DFT results

GaAlO3 (space group R-3), (0001) surface, 17.7 Å film by PW91 (remark: doubtful: it includes the strain energy of another functional's geometry) => surface energy 1.30 J/m²
cubic Laves phase ZrNi2, Hf_Zr center, substituted fraction x = 1/8 by DFT (PBE) => a-axis length 6.963 angstrom, mean distance between the dopant and its 16 nearest neighbours 2.912 angstrom, ΔV/V (per-atom volumes) -0.285 %
stishovite (SiO2) (space group P4_2/mnm), (001) face, 4.0 Å thick film by PBEsol+D3 => valence band maximum below the vacuum level 6.82 eV [measured: SiO2 (amorphous): ionisation energy 9.4 eV]
rock-salt PbTe (space group Fm-3m), (001) face, 19.3 Å thick film by DFT (PBEsol) => surface energy 0.23 J/m²
ordered GaP0.5As0.5 (space group Cm), S_P center (site 2 of 2), dopant: S, 12.5% by r2SCAN meta-GGA => a-axis length 13.06 angstrom, b lattice parameter 3.947 angstrom, length of lattice vector c 6.826 angstrom, mean distance between the dopant and its 4 nearest neighbours 2.462 angstrom, ΔV/V (per-atom volumes) 0.972 %
CsSrBr3 (space group Cm) by GW (G0W0@PBE) => computed E_g 6.60 eV
AuSn4 (space group C2/c), neutral H interstitial, 30-atom cell, from the pure elements by DFT (PBE) (remark: doubtful: it includes the strain energy of another functional's geometry) => formation energy 0.86 eV
ordered Cd0.5Zn0.5S (space group R3m), (11-20) face, 5.9 Å thick film by DFT (PBE) (remark: doubtful: it includes the strain energy of another functional's geometry) => surface energy 0.45 J/m²
BaAl2P2 (space group P63/mmc), (11-20) surface, 7.9 Å film by BLYP => surface energy 0.56 J/m²
LaI3 (space group R-3) by PBE+D3(BJ) => atomic volume 46.2 Å3/atom
ThCoSi3 (space group I4mm), Ga_Si center (5-fold site), substituted fraction x = 1/15 by r²SCAN+SOC => N(E) within ~0.4 eV of E_F 0.351 states/eV per atom
In2NCl (space group Pmn21) by PBE+D3(BJ) => formation energy from the elements -0.17 eV per atom